Computed values

Calculations on a Ga atom (bonded to 6 O; 3.46 Å from the defect) at interstitial H (charge -1; as H on metal; nearest metals Zn at 1.6 Å, Zn at 1.7 Å, In at 3.2 Å, In at 3.2 Å and Ga at 3.3 Å) in am-InGaZnO4 with LAK on r²SCAN geometries (remark: such values missed their lab check; a learned potential made the glass; usually not the lowest form at this charge) yield a quadrupole coupling C_Q of ⁷¹Ga of 8.9 MHz.

Calculations on a Ga atom (bonded to 4 O at 1.80 to 1.86 Å) in amorphous In-Ga-Zn-O (In:Ga:Zn = 5:1:3) (non-defective cell, melt-quench realization 2) with LAK on r²SCAN geometries (remark: such values missed their lab check; a learned potential made the glass) yield a quadrupole coupling C_Q of ⁷¹Ga of 13.0 MHz.